Q: What does r2SCAN give for GaAlPdBa in R3m, no. 160 (remark: doubtful)?
A: The phonon-limited in-plane resistivity ρ_ab at room temperature is 102.5 micro-ohm cm, the phonon resistivity ρ_ph parallel to c at room temperature is 418.1 micro-ohm cm, the electron-phonon coupling constant λ is 3.406 and the electron mean free path at room temperature is 1.786 nm.

Task: estimate the r2SCAN result for AuRb2Br in R-3m, no. 166 (at the lattice parameters of Rb2AuCl).
Answer: nearest-neighbor distance averaged over all atoms 3.387 Å and ⟨d_NN⟩ (Br site, 6-fold coordination) 3.381 Å

Task: estimate the rVV10 result for NaGaP2Se3S3 in P1.
Answer: ΔE_f -0.5 eV/atom

Task: estimate the AM05 result for Tl2MgGeS4 in I-42m.
Answer: cell volume per atom 24 Å³/atom

Task: estimate the r2SCAN result for CsScS2O8 in P-3m1.
Answer: static dielectric constant 7

Q: What does PBEsol give for Al2Ca3Te6 in R3, no. 146 ((0001) plane strained biaxially by -1%) (remark: doubtful)?
A: The static dielectric constant is 13.

Q: What does PET-OMat-S (machine-learned potential) give for Ni2YGeP in I4mm, no. 107?
A: The cell volume per atom is 15 Å³/atom.

Task: estimate the AM05 result for Cs2Pb2Cl5Br in Amm2.
Answer: ΔE_f -1.5 eV/atom

Q: What does r2SCAN give for TaCuAg2Te4 in P-42m, no. 111?
A: The ρ_calc is 6.523 g/cc, the nearest-neighbor distance averaged over all atoms is 2.637 Å, the length of lattice vector a is 6.398 Å, the c is 6.036 Å and the ⟨d_NN⟩ (Ta site, 4-fold coordination) is 2.676 Å.

Q: What does DD-r2SCANH give for SrNa4P2 in R-3m, no. 166?
A: The computed bandgap is 2.0 eV.

Task: estimate the GW (G₀W₀@HSE06) result for Zn3Hg2MgS6 in P3m1, no. 156 (at 2 gigapascals).
Answer: computed bandgap 2.2 eV

Q: What does r2SCAN give for Pd2TiCa in P4/mmm, no. 123?
A: The ΔE_f is -0.6 eV/atom.